{"compound": "Fe2RhCoAl4", "space_group": "P4/mmm", "method": "LDA", "net moment [μB/atom]": 0.12}
{"compound": "pyrophanite (manganese(II) titanate)", "space_group": "R-3", "system": "[0001] axis strained by +2%, remaining dimensions unchanged", "method": "SCAN", "net moment [μB/atom]": 0.00}
{"compound": "Mn2PtPd5", "space_group": "P4/mmm", "system": "+0.8% isotropic strain within the (110) plane", "method": "PBEsol", "net moment [μB/atom]": 1.08}
{"compound": "V2MnFe", "space_group": "P4/mmm", "method": "PBE", "net moment [μB/atom]": 0.15}
{"compound": "Ti3Mn3InSb", "space_group": "Amm2", "system": "+2.4% isotropic strain within the (001) plane", "method": "WC", "remark": "doubtful", "net moment [μB/atom]": 0.58}
{"compound": "CrTiCN", "space_group": "P4/mmm", "system": "-2% uniaxial strain along [100]", "method": "r2SCAN", "remark": "not the ground state", "net moment [μB/atom]": 0.70}
{"compound": "Rb3NiGe2O7", "space_group": "C2/c", "method": "r2SCAN", "net moment [μB/atom]": 0.23}
{"compound": "TiNiCuAl", "space_group": "P4mm", "system": "(001) plane strained biaxially by +2.4%, remaining dimensions unchanged", "method": "PBEsol", "net moment [μB/atom]": 0.06}
{"compound": "MgCr2S4", "space_group": "Fd-3m", "method": "r2SCAN", "net moment [μB/atom]": 0.86}
{"compound": "RuCo3Si4", "space_group": "R3", "system": "+3% biaxial strain in the (0001) plane", "method": "PBEsol", "net moment [μB/atom]": 0.00}
{"compound": "CaCu3Ru4O12", "space_group": "Im-3", "method": "vdW-DF-C09", "net moment [μB/atom]": 0.00}
{"compound": "NaTiNBr", "space_group": "R3m", "method": "SCAN", "net moment [μB/atom]": 0.25}
{"compound": "tetragonal molybdenum dioxide", "method": "PBE", "net moment [μB/atom]": 0.66}
{"compound": "Ti2TaVS8", "space_group": "Cmm2", "system": "+1.5% biaxial strain in the (100) plane", "method": "HSE06", "net moment [μB/atom]": 0.15}
{"compound": "FePtNi2", "space_group": "Pmma", "method": "r2SCAN+rVV10", "net moment [μB/atom]": 1.30}
{"compound": "α-MnS", "space_group": "Fm-3m", "system": "at 6 GPa", "method": "r2SCAN+rVV10", "remark": "not the ground state; doubtful", "net moment [μB/atom]": 2.43}